Simulation summary

Task: estimate the r2SCAN result for AlBaGa4Mg2 (R-3m).
Answer: unscreened Drude ħω_p 5.33 eV, minimum principal-axis bare plasma energy ħω_p,min 2.50 eV, lowest plasmon frequency 11.66 eV, localised surface plasmon Q factor (−ε1/ε2) for 633 nm light 0.58, solar energy absorption of an opaque layer 26 % and T_lum (film thickness 10 nm) 17 %

Task: estimate the r2SCAN+rVV10 result for recoil-free γ-ray resonance absorption by antimony-121 in Ce5Sb3 (P6_3/mcm).
Answer: Sb isomer shift relative to InSb 1.33 mm/s

Task: estimate the r2SCAN result for Ta5MnRu6 (Immm).
Answer: electronic density of states N(EF) with SO coupling 0.71 per eV per atom and binding energy per atom relative to free atoms (SOC included) 6.87 eV per atom

Q: What does r2SCAN give for skutterudite BaGe12Pt4?
A: The Re(ε) at 633 nm is -0.35 and the imaginary part of the relative permittivity at 633 nm is 12.

Q: What does r2SCAN+U give for KCu2H3S2O10 (C2/m)?
A: The enthalpy of formation is -1.44 eV per atom.

Q: What does r2SCAN give for DyO7Si2Tb (C2)?
A: The n(O 2p) per atom summed over filled states is 5.1 and the occupied O 2p band center relative to the valence band maximum is -2.17 eV.

Task: estimate the r2SCAN result for Ga6Pd7Sc4 (Im-3m).
Answer: unscreened Drude ħω_p 3.18 eV, lowest plasmon frequency 13.68 eV, localised surface plasmon Q factor (−ε1/ε2) for 633 nm light 0.39, solar energy absorption of an opaque layer 40 %, T_lum (film thickness 10 nm) 36 % and average imaginary part of the interband relative permittivity (800–2500 nm) 48

Task: estimate the r2SCAN result for AlAs6Nb3O24 (R3).
Answer: minimum arsenic–oxygen bond distance d_min 1.64 Å, minimum aluminum–oxygen bond distance d_min 1.89 Å and minimum niobium–oxygen bond distance d_min 1.94 Å

Q: What does r2SCAN give for Pd7Pt3 (C2/m)?
A: The electronic density of states N(EF) with SO coupling is 1.60 per eV per atom.

Task: estimate the r2SCAN result for BCa2ClO3 (P2_1/c).
Answer: E above hull 0.0 meV atom⁻¹, energy of cohesion 5.97 eV per atom and volumetric mass density 2.78 g/cm3

Q: What does r2SCAN give for K4NpO8Pu3 (R-3m)?
A: The separation of the two highest valence bands in the VBM spin channel is 0.00 eV.

Task: estimate the r2SCAN result for In2Ni8Sb (C2/m).
Answer: CIE L* 78, redness (a*) 1, yellowness (b*) 10 and chroma in the CIE L*a*b* colour space 10

Q: What does r2SCAN+rVV10 give for Se3SrY2 (Immm)?
A: The Re(ε) at 633 nm is -1.7 and the imaginary part of the relative permittivity at 633 nm is 1.4.

Task: estimate the r2SCAN result for Th2BeC2 (I4/mmm).
Answer: Th-site Vzz 66.1 ×10²¹ V/m², asymmetry parameter of the electric field gradient at Th 0.00, Th quadrupolar coupling constant CQ (absolute value) 4971 MHz, position of the highest-frequency peak in the thorium NQR spectrum 1491 MHz, Be-site Vzz -1.07 ×10²¹ V/m² and asymmetry parameter of the electric field gradient at Be 0.00

Task: estimate the r2SCAN result for AgGaSn2 (P4/mmm).
Answer: V/N 22.3 A^3/atom

Task: estimate the r2SCAN+rVV10 result for AuRb2TaTe4 (Fddd).
Answer: Ta quadrupolar coupling constant CQ (absolute value) 453 MHz, position of the highest-frequency peak in the tantalum NQR spectrum 89.9 MHz, Te-site Vzz 24.8 ×10²¹ V/m² and asymmetry parameter of the electric field gradient at Te 0.35